Cr3 O16 Ti2 W1 (space group P2<sub>1</sub>/m, #11), (001) surface plane | HSE06, as a correction to r²SCAN+rVV10 | ionisation energy by HSE06 at the most stable face: 9.57 eV | electron affinity by HSE06: 6.69 eV
indium oxyhydroxide (InO(OH)) (space group Pmn2<sub>1</sub>, #31), (010) surface plane | HSE06, as a correction to r²SCAN+rVV10 (remark: about 1.2 eV more on a face of like energy) | ionisation energy by HSE06 at the most stable face: 6.26 eV | electron affinity by HSE06: 2.55 eV